DFT results

compound	case	method	remark	result
rutile MgF₂	Ir_Mg center	HSE06	-	nearest-neighbor Ir-F distance (charge state -1) 2.14 angstrom; off-centre displacement of the Ir atom at charge -1 0.00 angstrom; nearest-neighbor Ir-F distance (charge state -2) 2.00 angstrom; off-centre displacement of the Ir atom at charge -2 1.02 angstrom; nearest-neighbor Ir-F distance (charge state -3) 2.05 angstrom; off-centre displacement of the Ir atom at charge -3 1.02 angstrom
α-AlF₃	Ir_Al center	DD-RSH-CAM	this charge state isn't settled	nearest-neighbor Ir-F distance (charge state -2) 1.97 angstrom; off-centre displacement of the Ir atom at charge -2 0.32 angstrom; nearest-neighbor Ir-F distance (charge state -4) 2.00 angstrom; off-centre displacement of the Ir atom at charge -4 0.38 angstrom